[optB88-vdW] tetragonal CdSn₃O₄ [P4mm]: hole mass (harmonic mean over directions) = 1.140 m_e
[DFT (PBEsol)] orthorhombic PdAuSn₈ [C222], -2.25% biaxial strain in (001), no Poisson relaxation (remark: doubtful): energy relative to the unstrained cell = 14.10 meV/atom
[DFT (PBE)] tetragonal CoPtNi [I4mm]: formation energy = 0.0 eV per atom
[PBE+U] orthorhombic titanium orthosilicate [Cmmm]: mean electron effective mass = 0.88 electron masses
[DFT (PBEsol)] Pt4GeSi3 [Pm]: mean distance from the Pt site to its 10 nearest neighbours = 2.685 Å
[PET-OMat-S (machine-learned potential)] TaNbO4 [P-421m] (remark: without LO-TO splitting): highest zone-center phonon frequency = 727 cm⁻¹
[DFT-LDA] bcc potassium: bulk modulus = 8 GPa [lab value: bulk modulus 3.3 GPa (300 K)]
[DFT (PBE)] IrCoAl2 [P4/mmm]: volume = 13 Å³ per atom
[DFT (PBEsol)] orthorhombic SnPbZrTiO₆ [Imm2], +2.4% biaxial strain parallel to (001): computed smallest direct gap = 1.860 eV
[PET-MAD-S 1.6 (machine-learned potential)] orthorhombic K₄ClBr₃ [Cmmm] (remark: without LO-TO splitting): highest zone-center phonon frequency = 158 cm⁻¹
[LAK] orthorhombic YNiC₂ [Amm2], -3% biaxial strain in (001), no Poisson relaxation: density of states within about 0.2 eV of the Fermi level = 0.286 states/eV per atom, mean Fermi velocity = 3.816 10⁵ m/s, energy relative to the unstrained cell = 27.58 meV/atom, mean in-plane stress, positive in tension = -12.68 GPa
[DFT (PBE)] tetragonal La₂Ni₄Ge₃P [P4mm]: lattice constant a = 4.140 Å, lattice constant c = 9.911 Å
[DFT (PBEsol)] cubic Ba₂PbSnO₆ [Fm3̄m]: volume = 15 Å³ per atom
[r2SCAN meta-GGA] orthorhombic BaSrZr₂O₆ [Pmm2]: lattice constant a = 4.176 Å, lattice constant b = 8.349 Å, lattice constant c = 4.180 Å, density = 5.737 g/cm³, mean distance to the nearest neighbour = 2.237 Å, shortest distance from Zr to another atom = 2.061 Å
[DFT (PBE)] monoclinic Ta₂NbWO₈ [C2/m], -1.2% biaxial strain parallel to (001): lattice constant a = 9.838 Å, lattice constant b = 5.629 Å, lattice constant c = 5.051 Å, density = 9.103 g/cm³, mean distance to the nearest neighbour = 2.010 Å, shortest distance from Nb to its first shell of neighbours = 2.026 Å
[r2SCAN meta-GGA] tetragonal CaIn₂Sn [P4/mmm]: density = 6.165 g/cm³, mean distance to the nearest neighbour = 3.291 Å, lattice constant a = 4.654 Å, lattice constant c = 4.829 Å, mean distance from the In site to its 12 nearest neighbours = 3.333 Å
[DFT (PBEsol)] tetragonal PdCoGaAl [P4mm]: volume = 13 Å³ per atom
[DFT (PBE)] rhombohedral VAlO₃ [R3c], magnetic moments reversed on every other (0001) plane: largest spin moment on one atom = 1.423 μB, energy relative to the ferromagnetic start = 105.3 meV per V atom
[LDA (VWN)] cubic Si₅Ge₃ [P4̄3m], external pressure of 1.5 GPa: computed smallest direct gap = 0.366 eV
[DFT (PBEsol)] orthorhombic scandium niobate [Cmmm]: formation energy = -3.1 eV per atom
[SevenNet-l3i5 (machine-learned potential)] ScAlO3 [Cm], -2.4% uniaxial strain along [100], other dimensions held: energy relative to the unstrained cell = 4.277 meV/atom, uniaxial stress, positive in tension = -5.202 GPa
[DFT (PBEsol)] tin selenide, two-dimensional crystal, under an in-plane biaxial strain of -2% (remark: without LO-TO splitting): highest zone-center phonon frequency = 190 cm⁻¹
[revPBE+D3(BJ)] antimony trisulfide, two-dimensional crystal: mean electron effective mass = 0.24 electron masses
[DFT (PBEsol)] corundum-type titanium(III) oxide, +3% biaxial strain parallel to (0001) (remark: doubtful): density of states within about 0.2 eV of the Fermi level = 0.319 states/eV per atom